First-principles data

Ba1 Hf2 O6 Sr1 [Fm$\bar{3}$m]; PET-MAD-S 1.6 (machine-learned potential); mean atomic volume: 14.3 Å³ per atom
Cl2 Cs1 K1 [R$\bar{3}$m]; MACE-MPA-0 (machine-learned potential); mean atomic volume: 37.9 Å³ per atom
rock-salt ZnO [Fm-3m]; PBE+D3(BJ); G$_{VRH}$: 68.08 GPa; Hill-averaged Young's modulus: 180.9 GPa; relative energy vs. the sphalerite-type polymorph: 96.28 meV per atom; vs experiment: ZnO (hexagonal, P63mc): shear modulus 45 GPa (293 K, polycrystal average from single-crystal data); ZnO (wurtzite, P63mc): Young's modulus 126 GPa (single crystal, average computed from measured stiffnesses)
Fe1 In1 O3 [P6$_3$/mmc], [0001], [11$\bar{2}$0] shear strain component = +5.4%; DFT-LDA; mean density of states in a window of roughly ±0.2 eV centred on E$_F$: 0.657 states/eV per atom; spin polarization near E$_F$: -83.85 %; highest spin moment of any atom: 2.198 Bohr magnetons; elastic strain energy: 9.192 meV per atom; τ$_{shear}$: 5.010 GPa